Simulation summary

According to SCAN, a Ta_Zr center (site 1 of 3) in Al2Zr5C3 (R-3m) (20% Ta doping) has a mean density of states in a window of roughly ±0.4 eV centred on EF of 0.311 states/eV per atom. At the PW91 level, a neutral S interstitial in Li2CuS2 (Pmm2) (30-atom cell) shows a mean density of states in a window of roughly ±0.4 eV centred on EF of 0.499 states/eV per atom. At the DFT (PBE) level, Pd3PtGe2Si2 (Pm) shows a mean density of states in a window of roughly ±0.4 eV centred on EF of 0.269 states/eV per atom. At the DFT (r2SCAN) level, a neutral V_Ge center in ordered TiSi0.75Ge0.25 (Fmmm) (32-atom simulation cell) shows a mean density of states in a window of roughly ±0.4 eV centred on EF of 0.641 states/eV per atom. At the optB88-vdW level, TaWTe4 (P-6m2) shows a mean density of states in a window of roughly ±0.4 eV centred on EF of 0.426 states/eV per atom, an arithmetic mean of the Voigt and Reuss shear moduli of 22.51 GPa, a Hill-averaged Young's modulus of 56.10 GPa, an elastic stiffness c11 of 113.8 GPa, an elastic stiffness c12 of 33.98 GPa and an elastic stiffness c13 of 10.66 GPa. According to DFT (r2SCAN), Hg2PtPd3Te6 (C2/m) has a mean density of states in a window of roughly ±0.4 eV centred on EF of 0.260 states/eV per atom and a mixing energy relative to Pt2HgTe3 and Pd2HgTe3 in the P-3m1 structure of 1.610 meV atom⁻¹. At the DFT (PBEsol) level, Pt3IrGe2Si2 (Pm) shows a mean density of states in a window of roughly ±0.4 eV centred on EF of 0.265 states/eV per atom. At the DFT-LDA level, a neutral V_Ni center (site 1 of 2) in Ni3CoSi8 (Cmmm) (24-atom simulation cell) shows a mean density of states in a window of roughly ±0.4 eV centred on EF of 0.276 states/eV per atom. According to DFT (PBEsol), a neutral La_Pd center in CuPdLa2Sb4 (P-4m2) (32-atom simulation cell) has a mean density of states in a window of roughly ±0.4 eV centred on EF of 0.410 states/eV per atom. According to DFT (PBEsol), rock-salt ScN (Fm-3m) has a mean density of states in a window of roughly ±0.4 eV centred on EF of 0.041 states/eV per atom. According to PBE+rVV10L, TiSn3S4TeSe3 (R3m) has a mean density of states in a window of roughly ±0.4 eV centred on EF of 0.324 states/eV per atom. At the DFT (PBEsol) level, a neutral V_Sr center (next to 3 Ba and 9 Sr) in ordered Ba0.2Sr0.8 (R-3m) (35-atom simulation cell) shows a mean density of states in a window of roughly ±0.4 eV centred on EF of 1.436 states/eV per atom. According to DFT (PBE), a Te_P center in Ru2LaP2 (I4/mmm) (on 1 of 10 sublattice sites) has a mean density of states in a window of roughly ±0.4 eV centred on EF of 0.501 states/eV per atom. According to DFT (PBEsol), a neutral C_Al center (site 3 of 4) in Al8BC5 (R-3m) (42-atom simulation cell) (remark: doubtful) has a mean density of states in a window of roughly ±0.4 eV centred on EF of 0.113 states/eV per atom. According to DFT-LDA, PdAgCo5 (P21/m) has a mean density of states in a window of roughly ±0.4 eV centred on EF of 1.105 states/eV per atom, an electron spin polarization in an energy window around EF of -65.36 % and a maximum local spin moment of 1.689 μB. According to WC, CuZrSiAs (P4/nmm) has a mean density of states in a window of roughly ±0.4 eV centred on EF of 0.186 states/eV per atom.